DFT results

1. H_i near the SiO2/4H-SiC interface, polar (0001) and (000-1) faces, 1.2 Å into the amorphous SiO2 from interface 1, the Si face, (0001), of 4H-SiC against SiO2, bonded to 1 C at charge +2, bonded to 1 Si at charge -1: TASK (remark: one site in one model; one charge is only metastable; includes a wider rearrangement of the stack; the same calculation in HSE06 missed its lab check) transition level above valence band of 4H-SiC (+2/+1) -0.56 eV